Calculated properties

Ca3SeTe2 (P-3m1, no. 164) was studied in PBEsol (remark: without LO-TO splitting), where its ω_max(Γ) equals 233 cm^-1.
Ga5N2As2Sb (R3m) was studied in r2SCAN (remark: without LO-TO splitting), where its ω_max(Γ) equals 616 cm^-1.